crystal & symmetry & system & functional & remark & mean atomic volume [Å³ per atom] \\
\hline
ordered Ge0.375Si0.625 & P3m1, no. 156 & - & PET-OMat-S (machine-learned potential) & - & 21.5 \\
Cd2 O6 Sn1 Ti1 & R3, no. 146 & - & GGA-PBEsol & - & 12.4 \\
As1 Cl1 V1 & Amm2, no. 38 & - & PBE+D3(BJ) & - & 17.6 \\
Ta1 W1 & Cmmm, no. 65 & - & GGA-PBE & - & 17.0 \\
Nb3MoN4 & Pmm2 & +4.5% uniaxial strain along [010] & GGA-PBEsol & - & 10.7 \\
Au1 In1 Sn1 & Cm, no. 8 & - & r²SCAN & - & 24.5 \\
ScGa2AlO6 & R3 & - & LDA & - & 9.6 \\
CoPtAl2 & P4/mmm & +1% biaxial strain in the (001) plane & CHGNet 0.3.0 (machine-learned potential) & - & 13.2 \\
Mg2CdZnO4 & P4mm & +0.8% uniaxial strain along [110] & PW91 & - & 11.0 \\
CuAu-ordered Ga0.5Al0.5N & P-4m2, no. 115 & (001)-plane biaxial strain: +2% & MACE-MPA-0+D3(BJ) (machine-learned potential) & - & 11.1 \\
B1 Hf2 O1 & R-3m, no. 166 & - & GGA-PBEsol & - & 12.7 \\
C3 N3 Ru2 Ta4 & P-62m, no. 189 & (10-10)-plane biaxial strain: -1.5% & GGA-PBE & - & 10.6 \\
ordered Si0.5Sn0.5 & R-3m, no. 166 & - & LDA & - & 26.2 \\
Cl5 Hf2 Si1 Sr2 & Immm, no. 71 & (010)-plane biaxial strain: +1% & MACE-MPA-0 (machine-learned potential) & - & 24.8 \\
SnGa2O4 & Ama2 & - & MACE-MPA-0 (machine-learned potential) & - & 15.9 \\
Cu1 Ni1 & P-6m2, no. 187 & - & GGA-PBEsol & doubtful & 10.9 \\